Computed values

Crystal & Case & Functional & Remark & Result \\
\hline
wurtzite AlN with Mg on 8.33% of the cation sites and Ti on 8.33% of the cation sites & (0001) film at -2% biaxial strain, one quasi-random Al40Mg4Ti4N48 cell & LDA & not checked against measurements & lattice parameter a 3.068 Å; c-axis lattice constant 5.017 Å \\
Pt(111) at a terrace loading of 3.7 F/nm² & etch step *PtF3 + *F → PtF4(g) (the Pt is an adatom, and takes F from the terrace), 1.07 nm^2 surface supercell & RPBE//r2SCAN+rVV10 & not checked against measurements; its electronic state is in doubt; the open-shell product is less sure & overall barrier including desorption (largest rise from any state to a later one) 0.63 eV \\
low quartz (silicon(IV) oxide) & As at an interstitial site (As_i) & r2SCAN & - & nearest-neighbour As–O distance, charge state +3 1.71 Å; nearest-neighbour As–O distance, charge state +2 2.12 Å; nearest-neighbour As–O distance, charge state 0 1.84 Å; nearest-neighbour As–O distance, charge state -1 1.93 Å; nearest-neighbour As–Si distance, charge state -2 2.30 Å; nearest-neighbour As–Si distance, charge state -3 2.39 Å \\
(111) surface of silicon with every outermost atom terminated by a single hydrogen atom & etch step (*Si)3Si• + PF5(g) → (*Si)3SiF + PF4(g) (the dangling bond taking F from PF5), supercell cross-section 1.15 nm² & r2SCAN+rVV10 & - & Si-F distance at the transition state (a bond that the reaction forms) 2.16 Å; fluorine–phosphorus separation in the transition state for the bond that breaks 1.73 Å; lower bound on the imaginary frequency of the transition state 414 cm⁻¹ \\